Calculated properties

A C atom (in C7H15N2, which has no bond to the surface; bonded to 3 H and N; one of 2 alike) of reacted N,N'-dimethyl-2,4-pentanediimine (enamine) (turned into C7H15N2 (with H from the slab, with no bond to the surface)) on hydroxylated α-cristobalite SiO₂(101) (single silanols, 4.9 OH/nm²) (coverage 0.61 per nm²) was studied in r²SCAN ΔSCF on r²SCAN+rVV10 geometries (remark: not checked against measurements; other products may be lower), where its core-level C 1s binding-energy shift (relative to C bonded to 3 H and N in gaseous Hnacnac, a mean over 2 such atoms) equals 0.63 eV, its initial-state part of the C 1s shift (relative to C bonded to 3 H and N in gaseous Hnacnac, a mean over 2 such atoms) equals 1.25 eV and its final-state (screening) part of the C 1s shift (relative to C bonded to 3 H and N in gaseous Hnacnac, a mean over 2 such atoms) equals -0.62 eV.
Within HSE06, a pair made of a substitutional S atom and O at an interstitial site in diamond cubic elemental silicon (in its lowest form at each charge) is found to have a lowest principal value of the elastic dipole (positive if it expands the crystal) (charge +2, Fermi level at the valence band top) of 1.7 eV, a middle principal value of the elastic dipole (positive if it expands the crystal) (charge +2, Fermi level at the valence band top) of 2.7 eV and a highest principal value of the elastic dipole (positive if it expands the crystal) (charge +2, Fermi level at the valence band top) of 15.7 eV.
Within r2SCAN, Co-doped wurtzite ZnO with Co on 4.17% of cation sites (stress-free, one quasi-random Zn46Co2O48 cell, uniform polarization reversal through the layered hexagonal structure) (remark: not checked against measurements; a structure has almost no gap, so the k-mesh may be too coarse) is found to have a switching barrier of 119.3 meV per formula unit and an energy of the reversed state relative to the start, with the dopants left in place of 0.0 meV per formula unit.
aqueous-phase scission of the zirconium–oxygen bond in ZrF₃-OZr(OH)₃ (a molecular model for ZrO₂) by H₂O₂ (whose oxygen–oxygen bond stays intact) (3 further explicit waters, etchant at 1 mol/L, a path on which the metal first binds the new group) was studied in r²SCAN-D4/SMD//B3LYP-D4 (remark: this method missed its lab check; the change with temperature is unreliable; the metal has fewer neighbors than in many solids, so may react far more easily than its film; the metal may hold too few waters; ωB97M-V's barriers on metals are below measured ones; forms with a further bridge, which can be much lower, were left out), where its log10 of the Eyring rate per bond in s⁻¹ (80 °C, 1 mol/L of etchant) equals 5.5.
Within r2SCAN, the recoil ejection of MgF from the surface of initially bare MgO(100), then modified (O replaced by 2 F: 5.7 per nm²) (kick along the outward normal to the group MgF as a whole with ligands that it shared with its neighbours, which has 1 Mg-O, 3 Mg-F and 2 F-Mg bonds to the surface and whose Mg lies 0.16 Å below the highest atom, 1.41 nm² cell at 0 K) (remark: not checked against measurements) is found to have a frozen-atom removal energy (to take neutral MgF far away with every atom frozen) of 10.09 eV.
Within PBEsol ΔSCF on r²SCAN+rVV10 geometries, a surface O atom (bonded to 3 Zn, and to Ga of the adsorbate; 1.6 Å below the adsorbate-free surface's top heavy atom) beside reacted GaMe3 (split into C2H6Ga (on F and O) and CH3 (on Zn)) on fluorinated wurtzite ZnO(10-10), with 11.9 F per nm² (coverage 0.75 per nm²) (remark: its lab check passed, but had no case like this; the surface is metastable, as it has a lower form; other products may be lower) is found to have a core-level O 1s binding energy (from the vacuum level of the adsorbate-free surface, calibrated to one measured line) of 537.49 eV and a core-level O 1s binding-energy shift (relative to the substrate's own line) of 0.30 eV.
A Ni dopant on an Al site in cubic ordered Ga₀.₈₇₅Al₀.₁₂₅As in F4̄3m (an ordered alloy) was studied in HSE06 (remark: unreliable, as a larger cell changes the relaxation energy greatly; this method missed its lab check on levels), where its relaxation energy (electron capture at charge 0) equals 0.15 eV and its mean phonon energy (electron capture at charge 0) equals 21 meV.
A pair made of a C dopant on an Al site and a Zn dopant on an Al site in α-aluminum(III) oxide in R3̄c (charge +1, spin 1/2, about C1 symmetry, nucleus: Al with 6 O at 1.83 to 1.99 Å, 1.83 Å from the atom with the most spin) was studied in r²SCAN on HSE06 geometries (remark: the isotropic part lacks core polarization), where its isotropic ²⁷Al hyperfine coupling a equals -22.9 MHz and its axial ²⁷Al hyperfine coupling b (A∥ = a + 2b) equals 0.94 MHz.
An O atom (neighbours Ga at 1.83 Å (which has 4 O), Zn at 1.93 Å (4 O), In at 2.16 Å (5 O)) in a-InGaZnO (In:Ga:Zn = 3:1:1) (defect-free, quenched sample 6, 1 eV broadening, energy scale calibrated to ZnO's measured peak) was studied in r²SCAN with half a core hole (remark: such values missed their lab check; a learned potential made the glass), where its onset of the O K-edge absorption (where the cross-section reaches 0.25 Mb) equals 531.65 eV, its centroid of the O K-edge absorption (over 528 to 548 eV) equals 538.98 eV, its peak energy of the O K-edge absorption (1st of 2 peaks) equals 534.8 eV and its peak energy of the O K-edge absorption (2nd of 2 peaks) equals 538.4 eV.
Within LAK on r²SCAN geometries, an O atom (bonded to 2 In and 2 Ga at 1.90 to 2.43 Å) in a-InGaZnO (In:Ga:Zn = 3:2:1) (defect-free, quenched sample 4) (remark: such values missed their lab check; a learned potential made the glass) is found to have a quadrupole coupling C_Q of ¹⁷O of 3.45 MHz.
a single Pd adatom at a close-packed step on vicinal Ta(110) was studied in transition-state theory on RPBE with PBEsol's prefactor (remark: the same calculation in r2SCAN+rVV10 missed its lab check on barriers), where its rate per path of hopping along the step's foot (25 °C) equals 60000 s⁻¹, its rate per path of hopping along the step's foot (100 °C) equals 2e+06 s⁻¹, its rate per path of hopping along the step's foot (250 °C) equals 1.1e+08 s⁻¹ and its rate per path of hopping along the step's foot (400 °C) equals 9.6e+08 s⁻¹.
Ta in place of one Si atom in the top plane of the Co/Si-terminated CoSi2(110) surface was studied in rev-vdW-DF2, where its height of Ta above the clean surface's top atoms equals 0.17 Å, its displacement of Ta from the lattice site equals 0.22 Å, its distance from Ta to the nearest Co equals 2.36 Å, its distance from Ta to the nearest Si equals 2.65 Å, its Bader charge of Ta equals 1.05 e and its largest displacement of a host atom equals 0.14 Å.
Interstitial Ta in zinc-blende ZnS in F-43m (with the pure elements as reservoirs) was studied in HSE06 (remark: a lower state may be missing; an unsure finite-size correction; a hybrid suits this metal reservoir poorly; not checked against measurements), where its formation energy with Fermi level at valence band top (charge +5) equals -0.07 eV.
Within RPBE//rev-vdW-DF2, the reaction HCl* → Cl* + H* on Ni-terminated δ-Ni2Si(100) (axes b < a < c) precovered with 5.7 Cl per nm² (1.05 nm² cell) is found to have a reverse activation barrier from the separately adsorbed products of 0.70 eV.
Within LAK ΔSCF on r²SCAN geometries, a Zn atom (with a share of the trapped electrons; neighbours O at 1.96, 2.04 and 2.17 Å; nearest metal Zn at 2.48 Å; 4.04 Å from the defect) at interstitial H (charge -1; as a hydroxyl; nearest metals Zn at 2.5 Å, Zn at 2.6 Å, Zn at 2.6 Å, In at 2.7 Å and In at 2.7 Å) in In-Zn-O in the amorphous phase (In:Zn at. ratio 1:2) (remark: not checked against measurements; a learned potential made the glass; it may ionize in a larger cell; metals trap two of the electrons, and in HSE06 such forms are almost never as stable as charge +1; includes a lasting rearrangement of the glass; without the cell's charged background, about 0.2 eV higher per unit of positive charge) is found to have a core-level Zn 2p binding-energy shift (relative to its element's mean in the defect-free film) of -0.09 eV.
Within r²SCAN+rVV10, a Si atom (in Cl4Si2; bonded to 2 Cl and Si, and to N of the surface; one of 2 alike) of reacted Si2Cl6 (split into Cl4Si2 (on Ga and N) and 2 × Cl (on Ga)) on pristine GaN(101̄0) (coverage 1.01 per nm²) (remark: other products may be lower) is found to have a shortest bond length Si-Cl of 2.02 Å, a longest bond length Si-Cl of 2.14 Å, a bond length Si-Si of 2.37 Å, a bond length Si-N (to the surface) of 1.73 Å and a height above the adsorbate-free surface's top heavy atom of 1.8 Å.
Within PBEsol, Ti substituting for Cu at the coincidence interface of Al-terminated θ-CuAl2(001) with Ti(0001) (one solute atom per 1.08 nm², matched at 3:15 surface cells, rotated by 15°, Ti strained by 0.1% and -3.6%) (remark: the same calculation in r2SCAN missed its lab check; an idealized interface, with no sites tried inside the Ti; the partner has distorted; the interface was relaxed in a higher electronic state; may depend strongly on the coverage; the conductor would break within itself first; the fracture surfaces are metastable) is found to have a Rice-Wang change in the work of separation per solute atom (negative if embrittling) (solute on the Ti fracture surface) of 1.71 eV.
Within HSE06 (partly with r²SCAN force constants) + T-matrix and Boltzmann transport, Ir on In's site in bixbyite In2O3 in Ia-3 (S6-symmetric In site, charge +1, 1 unpaired electron, no free-carrier scattering, 1e20 defects/cm³) (remark: the same calculation in r2SCAN missed its lab check on dopants that give free carriers; the defect's scattering is probably a little low; leaves out scattering by the defect's spin or reorientation) is found to have a mean phonon-defect scattering rate (0.5 THz) of 0.015 ns⁻¹, a mean phonon-defect scattering rate (1 THz) of 0.22 ns⁻¹, a mean phonon-defect scattering rate (1.5 THz) of 1.1 ns⁻¹, a mean phonon-defect scattering rate (2 THz) of 3.6 ns⁻¹, a mean phonon-defect scattering rate (3 THz) of 15 ns⁻¹ and a mean phonon-defect scattering rate (4 THz) of 33 ns⁻¹.
Within LDA, sphalerite-type Zn₀.₆₇Mg₀.₃₃O with 8.33% Na occupancy of the cation sites and a compensating vacancy fraction of 4.17% on the O sites (stress-free, one quasi-random Zn28Mg16Na4O46 cell) (remark: the same calculation in HSE06 missed its lab check) is found to have a calculated band gap (counting any defect levels) of 1.23 eV.
Within rev-vdW-DF2, 6L WS₂ stacked AbA CaC AbA CaC AbA BcB (sites lettered from the bottom, anions in capitals) (remark: not checked against measurements) is found to have a spacing between the facing atomic planes of layers 1 and 2 (from the bottom) of 3.052 Å, a spacing between the facing atomic planes of layers 2 and 3 (from the bottom) of 3.051 Å, a spacing between the facing atomic planes of layers 3 and 4 (from the bottom) of 3.051 Å, a spacing between the facing atomic planes of layers 4 and 5 (from the bottom) of 3.051 Å and a spacing between the facing atomic planes of layers 5 and 6 (from the bottom) of 3.051 Å.
an O vacancy near the polar 4H-SiC/SiO₂ interfaces (model 3) (1.1 Å into the amorphous SiO2 from interface 1, the Si face, (0001), of 4H-SiC against SiO2, at a site bonded to 2 Si) was studied in TASK (remark: one site in one model; the same calculation in HSE06 missed its lab check), where its transition level above valence band of 4H-SiC (+2/0) equals 0.25 eV.
vacancy-compensated Ga-doped Pca2₁ ZrO₂, Ga on 6.25% of cation sites and vacancies on 1.56% of O sites ((001) film at -1% biaxial strain, one quasi-random Zr30Ga2O63 cell, uniform polarization reversal with the polar and spacer layers swapping roles) was studied in r²SCAN+rVV10, where its volume per cation site (at the transition state) equals 33.31 Å³ and its calculated band gap (at the transition state) equals 4.01 eV.
gaseous TaHCl4 (name: tetrachlorohydridotantalum) was studied in binary-encounter-Bethe (BEB) theory on G0W0 levels//ωB97X-D3(BJ) (remark: not checked against measurements), where its peak total electron-impact ionization cross section equals 18.2 Å² and its electron energy at the peak of the ionization cross section equals 69 eV.
A Ga atom (bonded to 4 O; 3.25 Å from the defect) at an O vacancy with one H 6.0 Å away (charge -1; as H on metal; the missing O was bonded to 1 In and 2 Ga; the metals nearest to the vacant site are In at 2.0 Å, Zn at 2.3 Å, Ga at 2.5 Å, Ga at 3.0 Å and In at 3.1 Å) in a-InGaZnO (In:Ga:Zn = 2:3:1) was studied in LAK on r²SCAN geometries (remark: such values missed their lab check; a learned potential made the glass; it may ionize in a larger cell; metals trap two of the electrons, and in HSE06 such forms are almost never as stable as charge +1), where its quadrupole coupling C_Q of ⁷¹Ga equals -13.9 MHz.
Within HSE06, a Re dopant on a Ga site in monoclinic InGaZnO₄ (indium gallium zinc oxide) in P2/m (Ga and Zn ordered in rows, charge +1, spin 3/2, about C1 symmetry, nucleus: In with 6 O at 2.13 to 2.25 Å, 3.7 Å from the atom with the most spin) (remark: the isotropic part lacks core polarization) is found to have an isotropic ¹¹⁵In hyperfine coupling a of 27.3 MHz and an axial ¹¹⁵In hyperfine coupling b (A∥ = a + 2b) of 1.43 MHz.
Within PBE0-D3(BJ) on r²SCAN+rVV10 geometries, one N2 molecule in amorphous SiOₓ with x = 1.75 (modelled as Si40O70) (at one cell's bottleneck, in a ring of 7 Si and 6 O atoms, centred 2.13 Å from the nearest atom of the undisturbed glass, closest contact N to O 2.56 Å) (remark: not checked against measurements; the glass is a bond-switching model) is found to have a barrier to permeation (highest point of the easiest path through the glass, relative to the free gas) of 1.19 eV and a barrier to diffusion (highest point of the easiest path through the glass, relative to the lowest site) of 1.49 eV.
the gas-phase abstraction Ti(N(CH3)2)2Cl2 + H → Ti(CH3NCH2)(N(CH3)2)Cl2 + H2 was studied in transition-state theory with Eckart tunneling on ωB97M-V//ωB97X-D3(BJ) (remark: not checked against measurements), where its log10 of the reaction probability per collision (100 °C, high-pressure limit) equals -4.8, its log10 of the reaction probability per collision (200 °C, high-pressure limit) equals -4.4, its log10 of the reaction probability per collision (300 °C, high-pressure limit) equals -4.0 and its log10 of the reaction probability per collision (400 °C, high-pressure limit) equals -3.8.
the reaction TiCp2* → Ti(Cp)* + (Cp)* on Si/Ti-terminated C54-TiSi2(131) (axes a < b < c) was studied in harmonic transition-state theory on RPBE//rev-vdW-DF2, where its log10 of the backward rate constant in s⁻¹ (300 °C, per site at unit coverages) equals 3.2.
interstitial hydrogen just below the molybdenum (111) surface (the most weakly bound atom of an adsorbed layer of 9.7 H atoms/nm² (5 per cell), with the others left on the surface, most stable site 2.15 to 4.3 Å deep) was studied in rev-vdW-DF2, where its vibrational frequency of H in the fixed host (lowest of three modes) equals 1037 cm⁻¹, its vibrational frequency of H in the fixed host (middle of three modes) equals 1471 cm⁻¹ and its vibrational frequency of H in the fixed host (highest of three modes) equals 1530 cm⁻¹.
a parallel bilayer of MoSi2N4 in AbBcBbA AbBcBbA stacking (under a vertical pressure of 1 GPa, sites lettered from the bottom, anions in capitals) was studied in rev-vdW-DF2 (remark: not checked against measurements), where its energy (enthalpy) relative to AbBcBbA BcCaCcB stacking equals 77.66 meV per unit cell and its interlayer spacing between the facing atomic planes equals 3.347 Å.
a shorted Hf₀.₅Zr₀.₅O₂-based FeCAP (Pca21 phase, (111) orientation) with Rh(111) electrodes (6 cation planes thick, ordered alloy, fcc Rh strained to fit the film, abrupt single-domain model, polarization counted from cubic fluorite, with 1/2 O added for each outermost cation at its top interface, polarized away from the top interface, at the interface that the polarization points away from) was studied in r²SCAN+rVV10 (remark: not checked against measurements), where its areal density of contacts from the film's O to the electrode's Rh equals 19.9 per nm², its shortest length of contacts from the film's O to the electrode's Rh equals 1.99 Å, its mean length of contacts from the film's O to the electrode's Rh equals 2.08 Å, its areal density of contacts from the film's Hf to the electrode's Rh equals 11.0 per nm², its shortest length of contacts from the film's Hf to the electrode's Rh equals 3.08 Å and its mean length of contacts from the film's Hf to the electrode's Rh equals 3.44 Å.
N-decorated Σ7 twist boundary on (111) in face-centered cubic Cu (interstitial, 2.58 solute atoms per nm²) was studied in r²SCAN + Landauer transport (remark: this method missed its lab check on pure metals' clean boundaries; may not be converged), where its specific resistance added to the clean boundary's equals 0.418 fΩ m², its specific resistance equals 0.522 fΩ m², its mean electron reflection probability equals 36.8 % and its Landauer conductance per area equals 0.7045 ×10¹⁵ S/m².